Crystal & Space group & System & Theory & Remark & Result \\
\hline
m-HfO$_2$ & - & $\mathrm{S_{O}}$-$\mathrm{Al_{Hf}}$ complex, charge 0, spin 1/2, on the O site with 3 Hf at a mean 2.08 Å, about C1 symmetry, nucleus: O with 1 Al at 2.09 Å, 2 Hf at 2.10 to 2.11 Å and 1 S at 2.28 Å, 2.28 Å from the atom with the most spin & r2SCAN on HSE06 geometries & this charge is never the stable one & ¹⁷O quadrupole coupling constant -4.26 MHz; local spin population from Voronoi analysis 0.328 electrons \\
pristine Mo(110) & - & ordered monolayer of the alcohol C4H10O (R-OH → RO* + ½ H2, R = butyl), 4.09 molecules per nm², 2 per cell & rev-vdW-DF2 & this kind of calculation missed its lab check & adlayer thickness from the outermost atom of the uncoated surface to that of the adsorbates, disregarding hydrogen 5.5 Å \\
amorphous In-Zn oxide (In:Zn = 1:1) & - & O atom (bonded to 2 In and 2 Zn; 2.54 Å from the defect) at an O vacancy holding one H (charge -1; as H on metal; the missing O was bonded to 1 In and 2 Zn; nearest metals Zn at 1.7 Å, In at 1.9 Å, Zn at 2.0 Å, Zn at 3.1 Å and Zn at 3.4 Å) & r2SCAN & not checked against measurements; a learned potential made the glass; it may ionize in a larger cell; metals trap two of the electrons, and in HSE06 such forms are almost never as stable as charge +1; without the cell's charged background, about 0.2 eV higher per unit of positive charge; with the core hole its sign may differ & initial-state O 1s core-level binding energy shift relative to the O average in the defect-free film 0.26 eV; initial-state O 1s core-level binding energy shift relative to the same atom in the defect-free structure -0.13 eV \\
NH$_3$* → NH$_2$* + H* on Ir(211) at a MeCp precoverage of 1.6 nm⁻² & - & 1.82 nm² cell & rev-vdW-DF2 & - & d$_{TS}$(N-H), breaking bond 1.58 Å; imaginary frequency of the transition state (magnitude, rigid slab) 964 1/cm; Q$_{ads}$^TS (Bader, net) -0.12 e; E$_{ZPE}$(TS) − E$_{ZPE}$(IS) -0.23 eV \\
H/Si(110) with one H atop every surface Si atom & - & recoil ejection of H from the surface, kick 25° from the outward normal at a random open azimuth to the H atom, which has 1 H-Si bond to the surface and is outermost, 1.25 nm² cell at 0 K, one trajectory after a recoil of 3.763 eV & r2SCAN molecular dynamics & - & displacement of H along the outward surface normal after 2.47 fs 0.56 Å; displacement of H along the outward surface normal after 5.16 fs 1.00 Å; displacement of H along the outward surface normal after 10.52 fs 1.51 Å; displacement of H along the outward surface normal after 21.75 fs 2.01 Å; displacement of H along the outward surface normal after 46.34 fs 2.51 Å \\
interstitial H in amorphous In-Ga-Zn oxide (In:Ga:Zn = 2:2:1) & - & - & HISS + transition-state theory with r2SCAN prefactors & a learned potential made the glass; the activation energy is too high, to judge by measurements & sample-to-sample standard deviation of the diffusion activation energy, charge +1, 100–400 °C 0.22 eV \\
ordered AlSb$_{0.125}$As$_{0.875}$ & F$\bar{4}$3m, cubic & $\mathrm{P_{i}}$ center, an ordered alloy & r2SCAN & the guest may have taken a host atom's site & Bader charge on P for defect charge state q = +3 -2.01 e \\
a-GaZnO (Ga:Zn = 2:1) & - & O atom (of a hydroxyl; neighbours Zn at 1.89 Å (which has 4 O), Zn at 1.89 Å (4 O); H at 0.992 Å; 0.99 Å from the defect) at interstitial H (charge +1; as a hydroxyl; nearest metals Zn at 2.3 Å, Ga at 2.4 Å, Zn at 2.5 Å, Ga at 2.7 Å and Ga at 3.2 Å) & HSE06 ΔSCF on r2SCAN geometries & a learned potential made the glass; includes a lasting rearrangement of the glass; without the cell's charged background, about 0.2 eV higher per unit of positive charge & O 1s core-level shift (CLS) from the mean O binding energy in the pristine film 0.69 eV \\
(0001) surface of β-Si$_3$N$_4$ bearing 6.0 NH$_2$ and 6.0 NH per square nanometer & - & band of the rock of CH3 bonded to N (mixed with the antisymmetric N-C stretch of CH3 bonded to N; the 3rd highest in wavenumber of 3 such; 4 modes per cell) at the reacting site after the step N-H* + HfCp(NMe2)3 → N-Hf(C5H5)(NMe2)2* + HNMe2, 1.5 nm² cell & rev-vdW-DF2 & such values missed their lab check in r2SCAN+rVV10; the product may have lower forms & intensity-weighted mean harmonic frequency 1041 1/cm \\
a free-standing (001) film of 6 cation layers cut from polar orthorhombic (Pca21) HfO2 & - & polar axis c, 1×2 cell, with 2 × (OH⁻ added on the positive face and H⁺ added on the negative face), doped with 1 Y for Hf and 1 interstitial H per 52 Å² cell, dopants in the middle layers & one-shot HSE06 on r2SCAN+rVV10 orbitals and geometries & not checked against measurements; sensitive to the arrangement of H; the k-mesh can miss a band edge & ionization energy of the negative polar surface 8.11 eV; electron affinity E$_{vac}$ − E$_C$ on the side with negative bound polarization charge 2.41 eV \\
orthorhombic Sb$_2$Se$_3$ & - & $\mathrm{Pd_{i}}$ center & DD-RSH-CAM & a lower state may be missing; less sure for a partly filled d or f shell; this method missed its lab check & E(2+/0) - E$_{VBM}$ 0.61 eV; E$_{CBM}$ - E(2+/0) 0.76 eV; E(0/2-) - E$_{VBM}$ 1.01 eV; E$_{CBM}$ - E(0/2-) 0.36 eV \\
α-Al$_2$O$_3$ & R$\bar{3}$c, rhombohedral & $\mathrm{Sc_{Al}}$ center, charge -1, spin 1/2, about C1 symmetry, nucleus: O with 4 Al at 1.85 to 1.98 Å, 3.31 Å from the atom with the most spin & HSE06 & - & ¹⁷O principal hyperfine coupling constant (smallest in magnitude) -15.2 MHz; ¹⁷O principal hyperfine coupling constant (middle by magnitude) -15.2 MHz; largest-magnitude principal value of the ¹⁷O hyperfine tensor -18.5 MHz; core spin-polarisation contribution to A$_{iso}$(¹⁷O) 0.39 MHz \\
(OH + H)/Ge(100)-(2×1) with one pair on every dimer and all pairs oriented alike along the row & - & band of the Ge-O stretch of OH bonded to Ge (2 modes per cell) at the reacting site after the step O-H* + HfCl4 → O-HfCl3* + HCl, 1.3 nm² cell & rev-vdW-DF2 & not checked against measurements; the product may have lower forms & per-cell infrared absorption intensity for light polarized normal to the surface 24 km/mol \\
a-InGaO (In:Ga = 1:1) & - & In atom (bonded to 5 O at 2.08 to 2.26 Å) (the lower in coupling of 2 such), defect-free, quenched sample 8 & r2SCAN with semicore states & such values missed their lab check, which had only other elements; a learned potential made the glass & C_Q (e²qQ/h) of ¹¹⁵In 226 MHz \\
amorphous In$_2$O$_3$ (a-In$_2$O$_3$) & - & O atom (neighbours In at 2.21 Å (which has 6 O), In at 2.28 Å (6 O), In at 2.30 Å (5 O), In at 2.32 Å (4 O); 2.46 Å from the defect) at an O vacancy with one H 3.3 Å away (charge 0; as H on metal; the missing O was bonded to 3 In; the metals nearest to the vacant site are In at 1.6 Å, In at 2.1 Å, In at 2.4 Å, In at 3.1 Å and In at 3.8 Å) & HSE06 on r2SCAN geometries & not checked against measurements; a learned potential made the glass; this form is never the stable one in HSE06 & isotropic ¹⁷O hyperfine constant a$_{iso}$ -42.3 MHz; principal ¹⁷O hyperfine coupling constant of smallest magnitude -31.0 MHz; principal ¹⁷O hyperfine coupling constant of intermediate magnitude -31.5 MHz; largest-magnitude principal value of the ¹⁷O hyperfine tensor -64.5 MHz \\
the gas-phase dissociative ionization e⁻ + BMe3(NHMe2) → BMe3 + HNMe2⁺ + 2 e⁻ & - & - & B2GP-PLYP-D3(BJ)//ωB97X-D3(BJ) & not checked against measurements & minimum energy thermochemically required for the reaction at 0 K 8.90 eV \\
neutral hydrolysis of the Ge–N bond of GeF$_3$-NH$_2$ (a model cluster for the oxidized germanium nitride surface) in water & - & 3 further explicit waters, in pure water, associative path & ωB97M-V/SMD//B3LYP-D4 & this method missed its lab check; no saddle was found, so a constrained structure stands in for it & free energy of the Ge–O bond-forming transition state TS1 relative to the isolated reactants at 25 °C 28.1 kJ mol⁻¹ \\
reaction Ni(CO)4* → Ni(CO)3* + CO* on Ni-terminated δ-Ni2Si(100) (axes b < a < c) precovered with 13.4 Si per nm² & - & 1.05 nm² cell & harmonic transition-state theory on rev-vdW-DF2 & this method missed its lab check on clean surfaces' barriers; may be too fast, as any rise to the separated fragments isn't counted & log10 of the reactive sticking probability at 300 °C -0.5 \\
Mo at the coincidence interface of Rh(111) with Ta-terminated WC-type TaN(0001) & - & one solute atom per 1.00 nm², matched at 16:13 surface cells, rotated by 13.9°, TaN strained by 1.5% and 1.5% & r2SCAN & not checked against measurements; an idealized interface, with no sites tried inside the TaN; the host has moments that may be an artifact; the conductor would break within itself first & surface segregation energy, substitutional solute in bulk Rh to the TaN fracture surface, negative if bound 1.76 eV \\
4H-SiC & - & native C interstitial adjacent to a vanadium dopant on a Si site, 4H polytype, charge +3, Cs symmetry, local vibrational mode: the 4th highest of 4, mostly of atoms other than the defect's C, in a phonon gap & r2SCAN & its lab check passed, but had no case like this & mode frequency (harmonic) 643 1/cm \\
homogeneous gas-phase step Co(2,4-pentanedionate)2 + O ⟶ Co(CH$_3$C(O)CHC(CH$_2$)O)(2,4-pentanedionate) + OH & - & acac: acetylacetonate & PW6B95-D3(BJ)//ωB97X-D3(BJ) & the same calculation in ωB97M-V missed its lab check on transition metals' reaction enthalpies & Δ$_r$H(298 K) -40.3 kJ mol⁻¹ \\
reaction Al(N(CH3)2)2* → Al(N(CH3)2)* + N(CH3)2* on Al-terminated D023-ZrAl3(110) & - & - & harmonic transition-state theory on RPBE//rev-vdW-DF2 & - & log10 of the rate constant of the forward reaction in s⁻¹ at 200 °C 5.0; log10 of the rate constant of the forward reaction in s⁻¹ at 300 °C 6.5; log10 of the rate constant of the forward reaction in s⁻¹ at 400 °C 7.6; log10 of the reverse reaction rate per site in s⁻¹ at unit coverages and 300 °C 6.9 \\
amorphous SiO$_2$ structure of typical density obtained via bond-switching moves & - & reaction Si-O + HCl → Si-Cl + H-O of one molecule with one Si-O bond, at one 1.62 Å bond picked as typical, with the attacked Si bonded to 4 O, and the leaving O to 2 Si at an angle of 156° to the bond & r2SCAN+rVV10 & this method missed its lab check on reaction energies; the glass is a bond-switching model; the attacked bond doesn't fully break & ΔG$_r$ (T = 25 °C, p$_i$ = 1 bar for every gas) 1.81 eV; ΔG$_r$ (T = 400 °C, p$_i$ = 1 bar for every gas) 2.41 eV; ΔG$_r$ (T = 900 °C, p$_i$ = 1 bar for every gas) 3.18 eV \\
gaseous Rh(C4H6) & - & name: (butadiene)rhodium & G0W0@ωB97X-D3(BJ)//ωB97X-D3(BJ) & not checked against measurements & negative of the energy of occupied level 7 relative to vacuum, counted from the highest, degenerate levels grouped 8.6 eV; negative of the energy of occupied level 8 relative to vacuum, counted from the highest, degenerate levels grouped 9.8 eV; negative of the energy of occupied level 9 relative to vacuum, counted from the highest, degenerate levels grouped 10.4 eV; negative of the energy of occupied level 10 relative to vacuum, counted from the highest, degenerate levels grouped 11.8 eV; negative of the energy of occupied level 11 relative to vacuum, counted from the highest, degenerate levels grouped 13.0 eV; negative of the energy of occupied level 12 relative to vacuum, counted from the highest, degenerate levels grouped 14.2 eV \\